When AuCoF6 (P-1) is calculated with rVV10 (remark: doubtful), the harmonic mean of the directional hole effective masses is 3.813 m₀.
We ran r²SCAN on a neutral Pd vacancy in PtPdSi2 (P2_1/m) (32-atom supercell) and found that its D(E) averaged from about 0.4 eV below to about 0.4 eV above E_F is 0.243 states/eV per atom.